Computed values

Crystal	Case	Theory	Remark	Result
initially bare m-HfO2(-111) at an oxygen replacement density of 5.3 nm⁻², with 2 Br taking the place of each O	reaction O(surface) + 2 HBr(g) → 2 Br(surface) + H2O(g), 1.31 nm² slab cell	rev-vdW-DF2//r2SCAN+rVV10	not checked against measurements; a rebuilt layer, which a real surface needn't reach	average ΔE of reaction over the coverage range from zero to the present coverage -0.77 eV; avg. reaction energy, initial coverage 3.1 nm⁻², final coverage as stated 0.23 eV
Si0.5Ge0.5(100)-(2×1), one Cl per dimer atom, with 3.3 Cl per nm² then replaced by F	reaction Cl(surface) + HF(g) → F(surface) + HCl(g), 1.23 nm² slab cell	(RPA+rSE)@PBEsol//r2SCAN+rVV10	r2SCAN+rVV10 missed its lab check on metals; one random arrangement of the alloy	average ΔE of reaction over the coverage range from zero to the present coverage -0.24 eV
rearranged F-containing amorphous Al2O3 after adsorption of 3.6 HF/nm²	reaction HF(g) → HF(surface, split or whole), 1.11 nm² slab cell	r2SCAN+rVV10	not checked against measurements; a rebuilt layer, which a real surface needn't reach; one patch of a glass that a learned potential made	average ΔE of reaction over the coverage range from zero to the present coverage -1.48 eV; avg. reaction energy, initial coverage 1.8 nm⁻², final coverage as stated -1.34 eV
initially bare α-quartz SiO2(0001), closed by siloxane bridges, after replacing 1.4 O per nm² by 2 F each	reaction O(surface) + F2(g) → 2 F(surface) + 1/2 O2(g), 1.44 nm² cell	HSE06//r2SCAN+rVV10	not checked against measurements	average ΔE of reaction over the coverage range from zero to the present coverage -4.86 eV
clean Ir(111) surface after uptake of 1.3 I atoms/nm²	reaction 1/2 I2(g) → I(surface), 0.76 nm² slab cell	r2SCAN+rVV10	this method missed its lab check	average ΔE of reaction over the coverage range from zero to the present coverage -2.29 eV
hydroxylated anatase TiO2(001), with 4.7 terminal OH per nm², after replacing 1.6 OH per nm² by Br	reaction OH(surface) + HBr(g) → Br(surface) + H2O(g), 1.28 nm² cell	r2SCAN+rVV10	not checked against measurements; a rebuilt layer, which a real surface needn't reach	average ΔE of reaction over the coverage range from zero to the present coverage -0.12 eV; avg. reaction energy, initial coverage 0.8 nm⁻², final coverage as stated -0.14 eV
pristine a-InGaZnO4 after adsorption of 3.4 H/nm²	reaction 1/2 H2(g) → H(surface), 1.16 nm² slab cell	RPBE//r2SCAN+rVV10	not checked against measurements; a rebuilt layer, which a real surface needn't reach; one patch of a glass that a learned potential made	average ΔE of reaction over the coverage range from zero to the present coverage -0.71 eV
Si(100) slab with HF uptake of 6.8 molecules per square nanometre, built from the bare p(2×2) surface with buckled dimers	reaction HF(g) → HF(surface, split or whole), 1.18 nm² slab cell	RPA@PBEsol//r2SCAN+rVV10	r2SCAN+rVV10 missed its lab check on metals; a rebuilt layer, which a real surface needn't reach	average ΔE of reaction over the coverage range from zero to the present coverage -2.23 eV
initially bare Cu(100), after adsorbing 3.9 N per nm²	reaction NH3(g) → N(surface) + 3/2 H2(g), 1.01 nm² cell	RPBE//r2SCAN+rVV10	r2SCAN+rVV10 missed its lab check	average ΔE of reaction over the coverage range from zero to the present coverage 1.65 eV
clean Al(110) surface after uptake of 26.7 O atoms/nm²	reaction 1/2 O2(g) → O(surface), 0.90 nm² slab cell	r2SCAN+rVV10	this method missed its lab check; a rebuilt layer, which a real surface needn't reach	average ΔE of reaction over the coverage range from zero to the present coverage -5.17 eV; avg. reaction energy, initial coverage 17.8 nm⁻², final coverage as stated -5.45 eV
initially bare β-Si3N4(10-10), after adsorbing 9.1 Cl per nm²	reaction Cl(g) → Cl(surface), 1.32 nm² cell	rev-vdW-DF2//r2SCAN+rVV10	not checked against measurements; a rebuilt layer, which a real surface needn't reach	average ΔE of reaction over the coverage range from zero to the present coverage -3.01 eV
clean RuAl(110) surface after uptake of 4.0 H atoms/nm²	reaction 1/2 H2(g) → H(surface), 1.00 nm² slab cell	r2SCAN+rVV10	this method missed its lab check; r2SCAN+rVV10's magnetism here may be an artefact	average ΔE of reaction over the coverage range from zero to the present coverage -0.82 eV; avg. reaction energy, initial coverage 1.0 nm⁻², final coverage as stated -0.83 eV
restructured bare (010) surface of β-Ga2O3 following adsorption of 7.3 hydrogen atoms per square nanometer	reaction 1/2 H2(g) → H(surface), 1.37 nm² slab cell	RPBE//r2SCAN+rVV10	not checked against measurements; a rebuilt layer, which a real surface needn't reach	average ΔE of reaction over the coverage range from zero to the present coverage -0.34 eV; avg. reaction energy, initial coverage 2.9 nm⁻², final coverage as stated -0.28 eV
4H-SiC(0001), with one H on each top Si atom, after adsorbing 1.0 O per nm²	reaction 1/2 O2(g) → O(surface), 0.98 nm² slab cell	HSE06//r2SCAN+rVV10	r2SCAN+rVV10 missed its lab check on metals; on the hexagonally stacked one of this polytype's two terraces	average ΔE of reaction over the coverage range from zero to the present coverage -3.33 eV
originally adsorbate-free diamond(100) with rows of non-buckled dimers in 2×1 order, with 11.9 H nm⁻² added by adsorption	reaction H(g) → H(surface), 1.01 nm² slab cell	r2SCAN+rVV10	this method missed its lab check on metals; r2SCAN+rVV10's magnetism here may be an artefact	average ΔE of reaction over the coverage range from zero to the present coverage -4.36 eV
initially bare wurtzite ZnO(10-10) with 3.0 × 10¹⁴ O cm⁻² each replaced by 2 Br	reaction O(surface) + 2 HBr(g) → 2 Br(surface) + H2O(g), 1.34 nm² slab cell	HSE06//r2SCAN+rVV10	not checked against measurements; a rebuilt layer, which a real surface needn't reach	average ΔE of reaction over the coverage range from zero to the present coverage -2.50 eV; avg. reaction energy, initial coverage 1.5 nm⁻², final coverage as stated -2.48 eV
initially bare Pt(111), after adsorbing 30.0 H per nm²	reaction H(g) → H(surface), 0.80 nm² cell	rev-vdW-DF2//r2SCAN+rVV10	r2SCAN+rVV10 missed its lab check; a rebuilt layer, which a real surface needn't reach; r2SCAN+rVV10's magnetism here may be an artefact	average ΔE of reaction over the coverage range from zero to the present coverage -2.61 eV
hydroxylated bixbyite In2O3(111) [3.4 bridging OH nm⁻², 3.4 OH nm⁻² → F]	reaction OH(surface) + HF(g) → F(surface) + H2O(g), 1.78 nm² slab cell	HSE06//r2SCAN+rVV10	not checked against measurements	average ΔE of reaction over the coverage range from zero to the present coverage -0.33 eV; avg. reaction energy, initial coverage 2.3 nm⁻², final coverage as stated -0.20 eV
surface formed by adsorbing HF on bare GaN(10-10) at an areal density of 4.1 nm⁻²	reaction HF(g) → HF(surface, split or whole), 0.99 nm² slab cell	r2SCAN+rVV10	not checked against measurements	average ΔE of reaction over the coverage range from zero to the present coverage -2.94 eV; avg. reaction energy, initial coverage 3.0 nm⁻², final coverage as stated -3.08 eV
AlN(0001) with every outermost Al singly capped (NH2:NH3 = 3:1), following NH2 → F ligand exchange at 1.0 nm⁻²	reaction NH2(surface) + HF(g) → F(surface) + NH3(g), 1.00 nm² slab cell	r2SCAN+rVV10	not checked against measurements; the polar slab has an unscreened field	average ΔE of reaction over the coverage range from zero to the present coverage -1.72 eV
hydroxyl-terminated MgO(111) slab (13.1 bridging OH/nm²) that has adsorbed 2.2 HF/nm²	reaction HF(g) → HF(surface, split or whole), 0.92 nm² slab cell	HSE06//r2SCAN+rVV10	not checked against measurements; a rebuilt layer, which a real surface needn't reach	average ΔE of reaction over the coverage range from zero to the present coverage -1.39 eV; avg. reaction energy, initial coverage 1.1 nm⁻², final coverage as stated -1.37 eV
(010) surface of NiSi (indexed in Pnma with b as the shortest axis), initially clean, following adsorption of 14.2 bromine atoms per nm²	reaction 1/2 Br2(g) → Br(surface), 1.13 nm² slab cell	r2SCAN+rVV10	not checked against measurements; a rebuilt layer, which a real surface needn't reach; the starting surface has a lower form	average ΔE of reaction over the coverage range from zero to the present coverage -1.43 eV; avg. reaction energy, initial coverage 10.6 nm⁻², final coverage as stated -0.79 eV
H-covered Ge(100) at 1.6 H atoms/nm², starting from the clean p(2×2) buckled-dimer surface	reaction 1/2 H2(g) → H(surface), 1.28 nm² slab cell	r2SCAN+rVV10	this method missed its lab check on metals	average ΔE of reaction over the coverage range from zero to the present coverage -0.62 eV
initially adsorbate-free monoclinic ZrO2(-111) after uptake of 10.5 HF per nm²	reaction HF(g) → HF(surface, split or whole), 1.33 nm² slab cell	r2SCAN+rVV10	not checked against measurements; a rebuilt layer, which a real surface needn't reach	average ΔE of reaction over the coverage range from zero to the present coverage -1.54 eV; avg. reaction energy, initial coverage 6.8 nm⁻², final coverage as stated -0.99 eV